Calculated properties

| Compound | Symmetry | Case | Functional | Remark | E_surf [J/m²] | measured |
|---|---|---|---|---|---|---|
| ordered ZnSe0.4Te0.6 | R3m, rhombohedral | (11-20) face, 6.3 Å film | GGA-PBE | doubtful: it includes the strain energy of another functional's geometry | 0.24 | - |
| PtRh | P4/mmm, tetragonal | (101) face, 11.3 Å film | GGA-PBE | - | 1.74 | - |
| Ni2HfSi2 | I4/mmm, tetragonal | (100) face, 7.5 Å film | GGA-PBE | - | 2.23 | - |
| PtCu2 | P21/m | (010) surface, 4.1 Å film | PET-OMAD-S (machine-learned potential) | - | 2.12 | - |
| InSe (indium monoselenide) | Pnnm, orthorhombic | (001) face, 10.3 Å film | MACE-MPA-0+D3(BJ) (machine-learned potential) | - | 0.59 | - |
| rock-salt NbC | Fm-3m | (001) surface, 11.2 Å film | PET-OMat-S (machine-learned potential) | - | 1.11 | NbC (Fm-3m): mean surface energy 2.35 J/m² |
| MoPt2-type Pt2V | - | (001) face, 12.6 Å film | GGA-PBEsol | - | 2.65 | - |
| ordered Cd0.5Zn0.5Se | P3m1, trigonal | (11-20) face, 8.3 Å film | vdW-DF2 | - | 0.31 | - |
| MoPt | Pmma | (100) surface, 6.8 Å film | GGA-PBE | - | 2.30 | - |
| rock-salt InN | Fm-3m | (110) surface, 6.6 Å film | revPBE+D3(BJ) | doubtful: it includes the strain energy of another functional's geometry | 2.01 | - |
| ZnS | P42/mnm | (001) surface, 11.4 Å film | PBE+D3(BJ) | doubtful: it includes the strain energy of another functional's geometry | 0.69 | - |
| ordered In0.5Ga0.5As0.5Sb0.5 | R3m, rhombohedral | (11-20) face, 4.4 Å film | PET-OMat-S (machine-learned potential) | - | 0.27 | - |
| hexagonal gallium(III) phosphide | - | (10-10) face, 10.0 Å film | SevenNet-0 (machine-learned potential) | - | 0.63 | GaP (F-43m): surface energy 0.94 J/m² ((110) face, fracture energy, fracture experiments) |
| ordered Sb2S1.5Te1.5 | C2/m, monoclinic | (010) face, 6.1 Å film | PET-OMAD-S (machine-learned potential) | - | 0.45 | - |
| Ni2HfSb | P63/mmc, hexagonal | (10-10) face, 7.3 Å film | RPBE | doubtful: it includes the strain energy of another functional's geometry | 1.94 | - |
| beta-cuprous chloride | - | (11-20) face, 3.8 Å film | PBE+D3(BJ) | doubtful: it includes the strain energy of another functional's geometry | 0.25 | - |